Formula, Symmetry, Case, Theory, Remark, Result
alpha-WB, I41/amd, -, PBEsol, not checked against measurements, squared Drude plasma frequency (ħω_p)² along a 38.3 eV²; squared Drude plasma frequency (ħω_p)² along c 23.8 eV²
polar Pca2₁ phase of HfO2 with 12.5 cat.% Sc and compensating vacancies on 3.12% of O sites, -, "(111) film at 0% biaxial strain, one quasi-random Hf28Sc4O62 cell, uniform polarization reversal with the polar and spacer layers swapping roles", PBEsol, not checked against measurements, "switching barrier Eb 60.0 meV per formula unit; energy offset of the reversed-polarization state from the starting state, without dopant migration 28.7 meV per formula unit; Ps along c (ΔP/2) 45.3 μC cm⁻²"
intermediate in the aqueous oxidation of the Si-H bond of Si(OH)3-H by H2O2 with NH3, -, "3 further explicit waters, etchant at 1 mol/L, its parts already together, multistep oxidation; at this point: adduct", B3LYP-D4/C-PCM, -, length of the Si–H bond to the leaving group 1.490 Å
NbB2, P6/mmm, Pd-for-Nb substitution, optB86b-vdW on r2SCAN geometries, not checked against measurements, solution energy of Pd relative to bulk Pd and bulk Nb 2.92 eV
amorphous InGaO_x (In/Ga = 1/1), -, "Ga atom (neighbours O at 1.87, 1.88, 1.88, 1.93 and 2.11 Å; nearest metal Ga at 3.12 Å; 5.09 Å from the defect) at an O vacancy with one H 3.4 Å away (charge 0; as H on metal; the missing O was bonded to 3 In and 1 Ga; the metals nearest to the vacant site are In at 1.6 Å, Ga at 2.2 Å, In at 2.3 Å, In at 3.3 Å and Ga at 3.6 Å)", HSE06 on r2SCAN geometries, a learned potential made the glass; this form is never the stable one in HSE06, integrated s spin density within the atom's PAW sphere 0.001 electrons; p spin population ρp inside the atom's PAW sphere 0.002 electrons; d-projected spin population within the atomic PAW sphere 0.001 electrons
monoclinic ZrO2, -, "Cl-for-O substitution neighboring a Si-for-Zr substitution, charge 0, spin 1/2, on the O site with 3 Zr at a mean 2.09 Å, about C1 symmetry, nucleus: Zr with 7 O at 2.05 to 2.32 Å, 5.65 Å from the atom with the most spin", HSE06, "hardly checked against measurements for such a metal; this charge is never the stable one; much of the isotropic part may be the PAW potential's error; the isotropic part is numerically unsure by about 3 MHz; the orbital term is left out, and may be large; the isotropic part lacks core polarization", A(⁹¹Zr) principal value (smallest in magnitude) -5.76 MHz; ⁹¹Zr principal hyperfine coupling constant of intermediate magnitude -6.79 MHz; ⁹¹Zr principal hyperfine coupling constant of largest magnitude -7.23 MHz
wurtzite GaN, P63mc, "P-for-N substitution neighboring a missing N atom, charge -1, Cs symmetry, local vibrational mode: the 2nd highest of 3, in a phonon gap", r²SCAN, -, fractional contribution of the defect's phosphorus atom to the kinetic energy of the mode 0.75; fraction of the mode's kinetic energy on a Ga atom 2.24 Å from the defect's P atom (larger fraction of 2 such atoms) 0.15; mode KE fraction on one Ga at 2.24 Å from defect P (lower of 2 values) 0.07; angle between the c axis and the displacement of the defect P atom 78 deg
gaseous ZnMe(iPr), -, name: isopropyl(methyl)zinc, G0W0@ωB97X-D3(BJ)//ωB97X-D3(BJ), not checked against measurements, "binding energy of occupied level 2, counted from the highest, with levels of like energy grouped 10.9 eV; binding energy of occupied level 3, counted from the highest, with levels of like energy grouped 11.9 eV; binding energy of occupied level 4, counted from the highest, with levels of like energy grouped 13.4 eV; binding energy of occupied level 5, counted from the highest, with levels of like energy grouped 13.5 eV; binding energy of occupied level 6, counted from the highest, with levels of like energy grouped 13.8 eV; binding energy of occupied level 7, counted from the highest, with levels of like energy grouped 14.7 eV"
"Ce-substituted Zn2SnO4 (P4122) (3.12% Zn-site substitution, [Ce] = 7.7×10²⁰ cm⁻³)", -, "periodic array of neutral dopants, site beside 4 O, at the undoped r2SCAN lattice, no spin-orbit coupling", LAK on r2SCAN geometries, not checked against measurements; the relaxation didn't fully converge, mean energy of the minority-spin Ce f level in the conduction band (above the valence band edge) 5.26 eV; bottom of the minority-spin Ce f level in the conduction band (above the valence band edge) 4.91 eV; top of the minority-spin Ce f level in the conduction band (above the valence band edge) 5.44 eV; filling of the minority-spin Ce f level in the conduction band 0.0 %; share on Ce of the minority-spin Ce f level in the conduction band 86 %
2H-phase MoTe2 (P63/mmc) with 4.17% Os-for-Mo substitution (dopant concentration 5.4×10²⁰ cm⁻³), -, "bulk layered crystal, periodic array of neutral dopants, at the undoped r2SCAN+rVV10 lattice, site symmetry mm2, no spin-orbit coupling", r2SCAN on r2SCAN+rVV10 geometries, not checked against measurements, "doping-induced shift of the lowest level of the split conduction band edge -0.077 eV; CB-edge spectral weight in the lowest split level 11 %; energy of the second-lowest split conduction-band-edge level in the doped crystal relative to the undoped edge 0.012 eV; spectral weight (split conduction band edge, 2nd-lowest level) 63 %; shift ΔE of the third-lowest CBM-derived level upon doping 0.177 eV; spectral weight of the third-lowest level into which the conduction band edge splits 15 %"
"In-Ga-Zn oxide (amorphous, 3:2:1 metal atomic ratio)", -, "O atom (bonded to 1 In, 1 Ga and 1 Zn at 1.84 to 2.09 Å), defect-free, quenched sample 4", LAK on r2SCAN geometries, "such values missed their lab check; a learned potential made the glass; the sign means little, as η is near 1", ¹⁷O quadrupolar coupling constant C_Q 4.87 MHz
Ti(CH3)Cl3 adsorbed on the Al-terminated Al3Ti(110) surface pre-covered by 10.7 C nm⁻², -, 1.4 nm² cell, r2SCAN+rVV10//rev-vdW-DF2, the same calculation in rev-vdW-DF2 missed its lab check on clean surfaces; the surface itself rearranges; the layer rearranges into a lower form than its reference; an adsorbed state may be short-lived; it may split as it lands; may include a further rebuilding of the surface, "ΔE_ads (negative for stable adsorption) -4.37 eV; change in adsorbate binding energy from the clean surface (positive = weakened, negative = strengthened) -2.03 eV"